| compound | symmetry | theory | result |
|---|---|---|---|
| rhombohedral In6AsO12 | No. 148 | DFT (r2SCAN) | elastic stiffness C11 193 GPa; elastic stiffness C12 95.7 GPa; elastic stiffness C13 83.2 GPa; elastic stiffness C33 228 GPa; elastic stiffness C44 54.7 GPa; elastic stiffness C14 -5.3 GPa |
| monoclinic Ag2SiS3 | No. 9 | DFT (r2SCAN) | elastic stiffness C11 69.0 GPa; elastic stiffness C12 45.5 GPa; elastic stiffness C13 41.0 GPa; elastic stiffness C22 102 GPa; elastic stiffness C23 49.1 GPa; elastic stiffness C33 92.1 GPa |